DFT results

| formula | symmetry | measured | method | result |
|---|---|---|---|---|
| Ru3Pt2Ni3 | P4mm | - | DFT-PBEsol | density 14.21 g/cm3; average distance from each atom to its closest neighbor 2.581 Å; lattice parameter along the a axis 3.735 Å; lattice constant c 7.284 Å; mean distance between the ruthenium site and the 12 closest atoms 2.634 Å |
| MgY4ScOs2 | R-3m | - | DFT-PBE | density 7.454 g/cm3; average distance from each atom to its closest neighbor 3.049 Å; lattice parameter along the a axis 5.012 Å; lattice constant c 24.74 Å; mean distance between the osmium site and the 14 closest atoms 3.282 Å |
| SiPb | I-4m2 | - | DFT-PBE | density 7.908 g/cm3; average distance from each atom to its closest neighbor 2.896 Å; lattice parameter along the a axis 5.567 Å; lattice constant c 3.188 Å; mean distance between the lead site and the 6 closest atoms 2.993 Å |
| ordered HgS0.5Se0.5 | R3m | - | DFT-PBEsol | density 7.832 g/cm3; average distance from each atom to its closest neighbor 2.572 Å; lattice parameter along the a axis 4.247 Å; lattice constant c 20.86 Å; mean distance between the mercury site and the 4 closest atoms 2.604 Å |
| ordered Ti0.5Zr0.5O2 | Pc | Ti0.5Zr0.5O2 (orthorhombic, Pbcn): density 5.15 g/cm³ (theoretical density from unit cell) | DFT-PBE | density 5.014 g/cm3; average distance from each atom to its closest neighbor 1.924 Å; lattice parameter along the a axis 5.000 Å; b-axis lattice constant 5.001 Å; lattice constant c 5.413 Å; conventional-cell β 96.33 degrees |
| fcc copper | - | density 8.93 g/cm³ (wire), a = 3.61 Å (cubic) | DFT-PBEsol | density 9.290 g/cm3; average distance from each atom to its closest neighbor 2.523 Å; lattice parameter along the a axis 3.568 Å; mean distance between the copper site and the 12 closest atoms 2.523 Å |
| ordered Mg0.375Hg0.375Zn0.25Se | Cmm2 | - | DFT-PBEsol | density 5.716 g/cm3; average distance from each atom to its closest neighbor 2.513 Å; lattice parameter along the a axis 8.403 Å; b-axis lattice constant 8.418 Å; lattice constant c 11.80 Å; mean distance between the magnesium site and the 4 closest atoms 2.571 Å |
| ordered In0.5Ga0.5AlSe3 | R3 | - | DFT-PBEsol | density 5.416 g/cm3; average distance from each atom to its closest neighbor 2.546 Å; lattice parameter along the a axis 6.549 Å; lattice constant c 17.64 Å; mean distance between the selenium site and the 4 closest atoms 2.619 Å |